Cu2BeSiTe4 [I-4]; DFT-HSE06; computed minimum direct band gap 1.71 eV
caesium sodium bismuth chloride [Fm-3m]; strained cells' levels (r²SCAN, without spin-orbit coupling); electron DP constant 1.2 eV
rubidium lead oxide (Rb2PbO3) [Cmc2_1], (111) slab; DFT-r2SCAN; surface energy 0.49 J/m2
sodium scandium tin oxide (NaScSnO4) [Pmc2_1]; DFT-HSE06; lattice thermal conductivity κ_a at room temperature (Boltzmann transport, HSE06 hybrid functional) 11.96 W/(m K); HSE06 phonon thermal conductivity in the b direction at room temperature from Boltzmann transport theory 3.97 W/(m K); lattice thermal conductivity along the c axis at room temperature (BTE, HSE06) 3.59 W/(m K); thermal-conductivity-weighted median phonon mean free path at room temperature from HSE06 BTE calculations 21.2 nm; Tr(κ_L)/3 of the isotope-pure crystal at room temperature from the phonon Boltzmann equation with HSE06 6.56 W/(m K); four-phonon scattering rate normalized to the total rate for heat-carrying phonons at room temperature (BTE at the HSE06 level) 11.5 %
scandium oxide (Sc5O7) [C2/m], (20-1) slab; DFT-r2SCAN; surface energy 1.25 J/m2
scandium hafnium nitride (Sc2HfN2) [Immm]; the Boltzmann equation for a metal (r²SCAN, scaled by Ziman's formula, with PBEsol's spin-orbit correction); phonon-limited electrical resistivity at 77 K from the Ziman formula 2.53 μΩ-cm
bismuth magnesium oxide (Bi2MgO5) [Pbca]; DFT-HSE06; computed minimum direct band gap 1.68 eV
magnesium mercury sulfide (Mg2HgS3) [Fdd2]; G0W0@r²SCAN (with r²SCAN's spin-orbit coupling added); computed minimum direct band gap (G0W0+SOC) 3.29 eV; computed G₀W₀+SOC gap difference E_g(direct) − E_g(fundamental) 0.00 eV
K2CaP2O6 [R-3m]; DFT-r2SCAN; density ρ 2.77 g/cm^3; energy relative to the most stable decomposition products 5 meV/atom; cohesion energy 5.15 eV atom⁻¹
GeAsSe [Pnna]; Boltzmann equation in r²SCAN+rVV10; ratio of coherence conductivity κ_c to total lattice thermal conductivity κ_L at room temperature (BTE with the r2SCAN functional) 3.24 %; lattice thermal conductivity anisotropy ratio κ_max/κ_min at room temperature (BTE, r2SCAN) 6.61; minimum over directions of the lattice thermal conductivity κ_l at room temperature from r2SCAN Boltzmann transport 0.79 W/(m K); average phonon broadening relative to mode frequency at room temperature from the BTE with the r2SCAN functional 0.79 %; r2SCAN BTE lattice thermal conductivity at room temperature, averaged over x, y and z 3.60 W/(m K)
ordered InTe0.5Se0.5 [P-6m2]; strained cells' levels (r²SCAN, without spin-orbit coupling); electron DP constant 4.3 eV
Cd2SiS4 [I-4], temperature: 600, bands: hse06, carriers: electrons, doping: 19; strained cells' stresses (r²SCAN); longitudinal (P-wave) modulus fed into AMSET 64 GPa
Ni2CuSn [Fm-3m]; DFT-r2SCAN; formation energy from the elements -0.10 eV atom⁻¹
barium vanadium oxide (Ba8V7O22) [R-3m]; DFT-r2SCAN; formation energy from the elements -3.04 eV atom⁻¹
Sc6AsS3 [P2_1/m]; DFT-r2SCAN; electrical resistivity of a square nanowire 8 nm wide at room temperature (r2SCAN, with any SOC correction) 158.9 μΩ-cm; r2SCAN Drude scattering time τ of electrons at room temperature, including any SOC correction 11.4 fs; phonon-limited resistivity at 77 K from the Ziman formula (r2SCAN, including any spin-orbit correction) 20.76 μΩ-cm; ω_p (r2SCAN + SOC correction, if any) 1.70 eV; temperature coefficient of the phonon-limited resistivity at room temperature (r2SCAN, with any spin-orbit correction) 0.374 % per K; r2SCAN electrical resistivity anisotropy ratio (max/min, including any SOC correction) 1.41
manganese chromium oxide (Mn2Cr3O12) [P2_1/c]; r²SCAN+U; net magnetic moment μ 0.00 μB/atom
AuGeTe(0001) surface [P-3m1]; r²SCAN+D4; surface energy 0.23 J/m2
intermetallic SrGaSn [P6_3/mmc]; rev-vdW-DF2; formation energy from the elements -0.60 eV atom⁻¹
intermetallic Rh2Ag(01-12) surface [P-3m1]; DFT-r2SCAN; surface energy 1.74 J/m2
intermetallic WMo2 [Fmmm]; r²SCAN, from the optical spectrum; Drude plasma energy ħω_p 7.92 eV
ordered Cd0.5Zn0.5Te [I-42d]; r²SCAN with spin-orbit coupling; E_inv (r2SCAN, negative for inverted bands) 1.23 eV
Si2(CN2)N2 [Aea2]; BSE on r²SCAN; linear dichroism in N K-edge XAS 5.51 Mb; Bethe-Salpeter exciton binding energy E_b of the first N 1s absorption peak 3.1 eV
Fe-langasite Sr3Fe3TaSi2O14; r²SCAN+U (remark: the magnetic order is undecided); net magnetic moment μ 0.22 μB/atom
LiCoSbO4 [Imma]; DFT-r2SCAN (remark: without scattering by spins); BTE-calculated LTC along the a axis at room temperature using r2SCAN 9.74 W/(m K); κ_lat,b (300 K, BTE, r2SCAN) 16.08 W/(m K); κ_L along c at room temperature (r2SCAN-BTE) 9.70 W/(m K); isotropic average of the lattice thermal conductivity tensor at room temperature without isotopic disorder (phonon Boltzmann equation, r2SCAN meta-GGA) 11.93 W/(m K); LTC in the direction of easiest heat flow at room temperature from the phonon Boltzmann equation at the r2SCAN level 16.08 W/(m K)